orthorhombic AlRu₄Ti₃ [Pmmm, No. 47], Ru_Al[0], 32-atom cell by BEEF-vdW (remark: doubtful: the average over energy may be far from the value at the Fermi level itself, and can even change the other way) → density of states within about 0.4 eV of the Fermi level 0.405 states/eV per atom
tetragonal AuPd₃Fe₂ [P4/mmm, No. 123] by PET-OMat-S (machine-learned potential) → energy of formation -0.09 eV/atom
cubic iron monoaluminide (FeAl) [Pm3̄m, No. 221], Hg_Al, 25% Hg by MS0 (remark: doubtful: the cells may be in different spin or electronic states, so their differences needn't come from the stated change) → density of states within about 0.4 eV of the Fermi level 0.983 states/eV per atom, spin polarisation near the Fermi level -70.63 %
tetragonal In₄Pd (001) [P4/nbm, No. 125], 17.4 Å film by LDA → work function 4.01 eV
monoclinic IrSb₂ (010) [P2₁/c, No. 14], 6.6 Å film by HSE06 → electron affinity 4.35 eV
L12-ordered Cu₃Ag, Ag_Cu[0], 32-atom cell by r²SCAN → density of states within about 0.4 eV of the Fermi level 0.291 states/eV per atom
ScRuNiZn [F-43m] by SevenNet-0 (machine-learned potential) (remark: without LO-TO splitting) → top optical phonon 194 cm-1
orthorhombic Cu₂Ag₂EuSrGe₄ [C222, No. 21] by r²SCAN → Poisson's ratio (Hill average) 0.275, longitudinal speed of sound in a polycrystal 4.247 km/s, transverse speed of sound in a polycrystal 2.365 km/s, elastic Debye temperature 290.7 K
tetragonal Tl₂SeCl₂Br₄ (101) [I4/m, No. 87], 5.8 Å film by PBEsol → calculated smallest direct gap 2.073 eV
Ag2SnTe3 [Cmc21], (100) surface, 20.2 Å film by HSE06 → ionization energy 5.25 eV
tetragonal Mo₃V₅ (110) [P4/mmm, No. 123], 8.5 Å film by MACE-MPA-0 (machine-learned potential) → surface energy 2.66 J/m2
tetragonal SnHgCs₂Te₄ [I4̄2m, No. 121], In_Hg, 1 in 4 by r²SCAN → lattice constant a 9.233 Å, lattice constant c 7.589 Å, mean distance from the doped site to its 4 nearest neighbours 2.854 Å, change in volume per atom -0.587 %
orthorhombic Ga₄Pd₄Y₃ [Immm, No. 71] by r²SCAN → energy of formation -0.90 eV/atom
rhombohedral Sc₂CF₂ [R3̄m, No. 166], two-dimensional crystal, 1 layer by SevenNet-l3i5+D3(BJ) (machine-learned potential) → cleavage energy 0.65 J/m2
rhombohedral RhKSe₂ (112̄0) [R3m, No. 160], 3.8 Å film by PBEsol → surface energy 0.57 J/m2
orthorhombic BiY₆Mg₅ [Immm, No. 71], Bi_Mg[0] (site 1 of 3), 24-atom cell, from the pure elements by HSE06 (remark: doubtful: it includes the strain energy of another functional's geometry) → defect formation energy -1.47 eV